Calculated properties

According to PBE+D3, zinc blende aluminium phosphide (shear strain of +0.75% between the [110] and [001] directions) (remark: doubtful: it includes the strain energy of another functional's geometry) has an E(ε) − E(0) of 0.228 meV atom⁻¹.